Computed values

PBEsol predicts that a cluster of 6 Mn atoms on adsorbate-free Si(100) in the p(2×2) buckled-dimer reconstruction (most stable structure located, not reacted with the substrate) (remark: the same calculation in r2SCAN+rVV10 missed its lab check; an atom lies within the surface; the program warned about an electronic state; the flat form isn't level) has a binding energy per atom against free atoms (positive if bound) of 3.84 eV and an energy to split into adsorbed clusters of 3 and 3 atoms of 1.61 eV.
r2SCAN+rVV10 predicts that a single C adatom on bare WC(0001), ending in W has a distance to the nearest W atom (at its lowest site) of 2.03 Å, a height above the clean surface's outermost atom (at its lowest site) of 1.23 Å, a Bader charge (at its lowest site) of -1.26 e and a magnitude of its Hirshfeld spin moment (at its lowest site) of 0.00 μB.
B3LYP-D4/C-PCM predicts that the first intermediate in the aqueous cleavage of the Si-O bond of Si(OH)2-O in the ring Si(OH)2O(SiH2O)4 (a cluster model of SiO2) by HF with HCl (3 further explicit waters, etchant at 1 mol/L, its parts already together, associative path; at this point: adduct) has a Si-O distance (bond to the leaving group) of 1.776 Å, a Si-F distance (new bond) of 1.723 Å and an angle between the new bond and the bond to the leaving group of 178 degrees.
r²SCAN gives an O atom (bonded to 3 In; 3.57 Å from the defect) at an O vacancy holding two H (charge +2; as one H on metal and a hydroxyl; the missing O was bonded to 4 In; nearest metals In at 1.9 Å, In at 2.0 Å, In at 2.4 Å, In at 2.6 Å and In at 3.3 Å) in indium zinc oxide (amorphous, 2 In per 1 Zn) (remark: such values missed their lab check; a learned potential made the glass; includes a lasting rearrangement of the glass) a quadrupole coupling C_Q of ¹⁷O of 4.36 MHz and a field-gradient asymmetry η of 0.21.
DLPNO-CCSD(T)/CBS//B3LYP-D4 plus ωB97M-V/SMD solvation predicts that aqueous Ge-Si scission with OH⁻ as the etching species (Ge(SiH<sub>3</sub>)(OH)<sub>2</sub>-SiH<sub>3</sub> cluster for SiGe) (cluster-continuum, 1 added explicit waters, etchant at 1 M, addition–elimination via an adduct) (remark: this method missed its lab check; with so few waters the separated reactants lie too high, so the etchant seems too reactive) has a Gibbs energy of the product complex relative to the separated reactants (25 °C) of -36.8 kJ/mol.
DD-RSH-CAM predicts that Co in an interstitial position (Co<sub>i</sub>) in ordered Mg<sub>0.5</sub>Zn<sub>0.5</sub>O [Pmc2<sub>1</sub>, #26] (chemically ordered alloy) (remark: a lower state may be missing; less sure for a partly filled d or f shell; the host's gap may be too wide; this method missed its lab check) has a transition level above valence band (+3/+2) of 1.00 eV, a transition level below conduction band (+3/+2) of 4.73 eV, a transition level above valence band (+2/0) of 5.33 eV and a transition level below conduction band (+2/0) of 0.40 eV.
PBE0-D3(BJ)//ωB97X-D3(BJ) gives the gas-phase dissociation Sb(tBu)Cl2 → Sb(tBu)Cl + Cl (remark: not checked against measurements) a bond dissociation energy at 0 K of 3.49 eV.
r2SCAN on r2SCAN+rVV10 geometries predicts that the reaction Ge-Se + HCl → Ge-Cl + H-Se of one molecule with one Ge-Se bond in non-crystalline GeSe<sub>2</sub> (minimum from a search over such bonds) (remark: the same calculation in r2SCAN+rVV10 missed its lab check on reaction energies; a learned potential made the glass) has a reaction energy (from the free gas and the empty glass, negative if favourable) of -0.09 eV.
PBEsol on r2SCAN geometries predicts that Pt substituting for W (Pt<sub>W</sub>) in W<sub>2</sub>C [P-31m, #162] (remark: not checked against measurements) has a solution energy (against bulk Pt and bulk W) of 1.46 eV.
HSE06 on r2SCAN geometries gives an In atom (bonded to 6 O; 3.79 Å from the defect) at interstitial H (charge -1; as H on metal; nearest metals In at 1.9 Å, In at 2.0 Å, Ga at 3.2 Å, Ga at 3.2 Å and In at 3.5 Å) in amorphous In-Ga oxide (In:Ga = 1:2) (remark: such values missed their lab check, which had only other elements; a learned potential made the glass; usually not the lowest form at this charge; includes a lasting rearrangement of the glass) a quadrupole coupling C_Q of ¹¹⁵In of -256 MHz.
LAK with a full core hole on r2SCAN geometries gives an O atom (neighbours Zn at 2.01 Å (which has 3 O), In at 2.12 Å (5 O), In at 2.15 Å (6 O), In at 2.30 Å (6 O); 2.71 Å from the defect) at an O vacancy (charge 0; the missing O was bonded to 2 In, 1 Ga and 1 Zn; nearest metals Zn at 1.6 Å, Ga at 1.7 Å, In at 2.4 Å, In at 2.6 Å and In at 3.5 Å) in amorphous In-Ga-Zn oxide (In:Ga:Zn = 2:3:1) (remark: such values missed their lab check; a learned potential made the glass) a shift of the onset of the O K-edge absorption (relative to the same atom without the defect) of 0.00 eV and a shift of the centroid of the O K-edge absorption (relative to the same atom without the defect) of 0.00 eV.
r²SCAN gives antisite N on the O sublattice next to C substituting for N (N<sub>O</sub>–C<sub>N</sub>) in Si<sub>2</sub>N<sub>2</sub>O [Cmc2<sub>1</sub>, #36] (lowest-energy configuration for each charge state) (remark: not checked against measurements) a relaxation volume (charge 0) of 0.5 Å³, a slope of the formation energy with tensile biaxial strain in the (001) plane (charge 0) of 74 meV/% and a slope of the formation energy with tensile strain under uniaxial stress along [100] (charge 0) of 99 meV/%.
rev-vdW-DF2 gives Al(CH<sub>3</sub>)_ads + H_ads → Al_ads + CH<sub>4</sub>_ads on the (111) surface of platinum (remark: this method puts whole depositions too far uphill) a reaction energy (each species adsorbed separately) of 0.68 eV.
rev-vdW-DF2 gives the elementary step WOCl<sub>4</sub>* → WOCl<sub>3</sub>* + Cl* on tetragonal WSi<sub>2</sub>(112) (Si termination) with CH<sub>3</sub> pre-adsorbed at 4.8 per nm² (periodic surface cell of 1.24 square nanometres) (remark: the surface itself rearranges; the layer rearranges into a higher form than its reference, and a lower one may exist; DFT didn't follow the whole path) a W-Cl distance in the transition state (breaking bond) of 2.49 Å, a magnitude of the transition state's imaginary frequency (rigid slab) of 23 cm-1, a net Bader charge on the adsorbate in the transition state of -1.18 e and a zero-point correction to the forward barrier of -0.02 eV.
optB88-vdW//rev-vdW-DF2 predicts that the reaction Ti(CH<sub>3</sub>)Cl<sub>3</sub>* → TiCl<sub>3</sub>* + CH<sub>3</sub>* on Al-terminated Al<sub>3</sub>Ti(110) precovered with 7.1 CH<sub>3</sub> per nm² (periodic surface cell of 1.4 square nanometres) (remark: the same calculation in rev-vdW-DF2 missed its lab check on clean surfaces' barriers; an adsorbed state may be short-lived; the layer has a lower arrangement that the search missed; the saddle has no imaginary mode on a rigid slab; the program warned about an electronic state; the search may have missed a lower arrangement of the layer; the layer is metastable; a lower path may have been missed) has an activation barrier from the adsorbed reactant of 1.38 eV.
r²SCAN predicts that a Zn atom (bonded to 4 O; to 5 O without the defect; 2.33 Å from the defect) at an O vacancy (charge 0; the missing O was bonded to 2 In and 2 Zn; nearest metals In at 1.9 Å, In at 1.9 Å, Zn at 2.2 Å, Zn at 2.3 Å and Ga at 3.4 Å) in amorphous InGaZnO4 (cooled at 3 K/ps) (remark: such values missed their lab check; a learned potential made the glass) has a quadrupole coupling C_Q of ⁶⁷Zn of 31.1 MHz and a field-gradient asymmetry η of 0.16.
harmonic transition-state theory on RPBE//rev-vdW-DF2 predicts that the reaction PtCl2(CO)2* + Si* → PtCl(CO)2* + SiCl* on Si-terminated PtSi(011) (axes b < a < c) precovered with 15.8 Si per nm² (1.58 nm² cell) (remark: the surface itself rearranges; an adsorbed state may be short-lived; the search may have missed a lower arrangement of the layer; a lower path, on which other bonds change too, may exist; the barrier may be too low, as DFT didn't follow the whole path; DFT didn't follow the whole path; may be too fast, as any rise to the separated fragments isn't counted; further bonds break past the saddle) has a log10 of the forward rate constant in s⁻¹ (200 °C, per site at unit coverages) of 0.7, a log10 of the forward rate constant in s⁻¹ (300 °C, per site at unit coverages) of 2.9 and a log10 of the forward rate constant in s⁻¹ (400 °C, per site at unit coverages) of 4.4.
optB88-vdW//rev-vdW-DF2 gives adsorbed Si<sub>2</sub>H<sub>6</sub> on NiSi(111) (mixed Ni/Si termination, PF<sub>3</sub> precoverage 2.6 nm⁻²) (periodic surface cell of 1.16 square nanometres) (remark: the same calculation in rev-vdW-DF2 missed its lab check on clean surfaces) an adsorption energy (negative if bound) of -0.50 eV.
a mean-field microkinetic model on rev-vdW-DF2 (worse than guessing on published processes) predicts that the Ni<sub>2</sub>Si thermal ALD recipe (first pulse: Ni(CO)<sub>4</sub>, second pulse: SiH<sub>3</sub>Cl, substrate: Ni-terminated δ-Ni<sub>2</sub>Si(100), axis convention: b < a < c) (doses: 10 Pa for 2 s then 100 Pa for 10 s, with 5 s purges) (remark: this model missed its lab check; growth from the precursor alone may be false; the model has no sink for the precursor's carbon, so any that stays limits growth; saturation is unsure, as dense layers rebuild the surface; unlimited, CVD-like growth from an endless supply of gas, off the film's composition) has a net Ni growth per cycle (100 °C) of 1600 atoms/nm² and a net Si growth per cycle (100 °C) of 0.00 atoms/nm².
r2SCAN+rVV10 gives a single Y adatom on Ag(111) (remark: this method missed its lab check on metal adatoms) an adsorption energy from the free atom (negative if bound) of -3.137 eV.
TASK gives indium substituting for aluminum near the interface of amorphous Al<sub>2</sub>O<sub>3</sub> on amorphous InGaZnO<sub>4</sub> (d = 1.4 Å from interface 2 into a-Al<sub>2</sub>O<sub>3</sub>, local coordination 4 × O) (remark: one site in one model; shallow levels aren't counted) a stable charge across the gap of amorphous InGaZnO4 of 0.00 e.
DD-PBE0 on HSE06 geometries predicts that interstitial H next to interstitial H in ZrSiO4 [I41/amd] (charge -1, spin 1/2, about C1 symmetry, nucleus: O with 1 Si at 1.61 Å and 2 Zr at 2.22 to 2.23 Å, 2.23 Å from the atom with the most spin) (remark: this charge is never the stable one) has an isotropic ¹⁷O hyperfine coupling a of 5.18 MHz, an axial ¹⁷O hyperfine coupling b (A∥ = a + 2b) of -0.90 MHz and a net spin on the atom (in its Voronoi cell) of 0.022 electrons.
r²SCAN predicts that polar Pca2₁ HfO<sub>2</sub> with cation-site fractions of 3.12% Mg and 3.12% Mo (zero external stress, one Hf<sub>30</sub>MgMoO<sub>64</sub> SQS supercell, one domain, index 1 for the long axis and 3 for the polar axis, pointing along P relative to fluorite) (remark: not checked against measurements) has an elastic constant C44 of 91 GPa, an elastic constant C55 of 84 GPa and an elastic constant C66 of 126 GPa.
PBE0-D3(BJ)//ωB97X-D3(BJ) predicts that the gas-phase protolysis InCp + N<sub>2</sub>H<sub>4</sub> → In(NH<sub>2</sub>NH) + CpH has a reaction enthalpy at 298 K of 114.0 kJ/mol.
r2SCAN+rVV10//rev-vdW-DF2 gives the reaction Rh(EtCp)(chd)* → Rh(EtCp)* + chd* on Rh(211) precovered with 1.1 (EtCp) per nm² (1.78 nm² cell, chd: 1,3-cyclohexadiene) (remark: the same calculation in rev-vdW-DF2 missed its lab check on clean surfaces' barriers; DFT didn't follow the whole path; the slab's lower magnetic state isn't used) an energy of the transition state relative to the gas-phase reactant of -3.55 eV and an energy of the transition state less that on the clean surface, both relative to the gas of 0.54 eV.
r2SCAN+rVV10 gives Pd_2/F-TiN(111) (full F layer on the next N sites) (most stable structure located, not reacted with the substrate) (remark: this method missed its lab check; rests on an intact structure that is metastable against reacting with the surface; an idealized termination) a binding energy per atom against isolated adatoms (positive if bound) of -0.07 eV, an energy to detach one atom as an isolated adatom of -0.14 eV and a binding energy per atom against free atoms (positive if bound) of 1.03 eV.
r2SCAN ΔSCF predicts that a Ga atom (with a share of the trapped electrons; neighbours O at 1.93, 1.96 and 2.03 Å; nearest metal Zn at 2.43 Å; 2.77 Å from the defect) at interstitial H (charge -1; as a hydroxyl; nearest metals Zn at 2.4 Å, Zn at 2.6 Å, Zn at 2.7 Å, Zn at 2.7 Å and Zn at 2.7 Å) in gallium zinc oxide (amorphous, 1 Ga per 5 Zn) (remark: not checked against measurements; a learned potential made the glass; metals trap two of the electrons, and in HSE06 such forms are almost never as stable as charge +1; includes a lasting rearrangement of the glass; without the cell's charged background, about 0.2 eV higher per unit of positive charge) has a core-level Ga 2p binding-energy shift (relative to its element's mean in the defect-free film) of -0.28 eV.
r²SCAN gives the bcc Mo Σ13 (431)[-111] symmetric tilt grain boundary containing Sc (segregation site: most open Mo, boundary area per solute atom = 1.01 nm²) (remark: this method missed its lab check) a segregation energy from a substitutional site in bulk Mo (negative if bound) of -0.73 eV.
r2SCAN+rVV10 predicts that HF-exposed α-quartz SiO<sub>2</sub>(0001), 9.7 F nm⁻², with 5.6 HF nm⁻² adsorbed (in-plane supercell area: 1.44 nm2) (remark: a rebuilt layer, which a real surface needn't reach) has a highest occupied level of the slab's upper half (relative to vacuum) of -9.29 eV and a lowest unoccupied level of the slab's upper half (relative to vacuum) of -2.35 eV.
r2SCAN on r2SCAN+rVV10 geometries gives the reaction Si-O + HF → Si-F + H-O of one molecule with one Si-O bond in non-crystalline CaMgSi<sub>2</sub>O<sub>6</sub> (at a typical Si–O–Si linkage of 121°, breaking bond 1.65 Å, target Si bonded to 4 O, leaving O to 2 Si) (remark: the same calculation in r2SCAN+rVV10 missed its lab check on reaction energies; a learned potential made the glass; other bonds change too; the search is unsure in glasses with a metal) a reaction energy (from the free gas and the empty glass, negative if favourable) of 0.36 eV.
r²SCAN gives a Ga atom (bonded to 5 O at 1.86 to 1.98 Å) in amorphous In-Ga-Zn-O (In:Ga:Zn = 1:2:1) (sample 8, generated by quenching, no defect introduced) (remark: such values missed their lab check; a learned potential made the glass) a quadrupole coupling C_Q of ⁷¹Ga of 11.7 MHz and a field-gradient asymmetry η of 0.40.
DD-r2SCAN gives Pd substituting for Ga (Pd<sub>Ga</sub>) in CuAu-type In<sub>0.5</sub>Ga<sub>0.5</sub>As (chemically ordered alloy, most stable configuration at every charge state) (remark: the spin is unsure; not checked against measurements) a transition level above valence band (+1/0) of 0.05 eV, a pressure coefficient of the transition level's height above the valence band (+1/0) of -5 meV/GPa and a pressure coefficient of the transition level's depth below the conduction band (+1/0) of 104 meV/GPa.